gaseous CaF⁺, singlet, cation of: calcium monofluoride by ωB97X-D3(BJ) -> R_Ca–F 1.883 angstrom